First-principles data

r²SCAN run on InBN2 [R-3m] finished: m_e* = 0.72 mₑ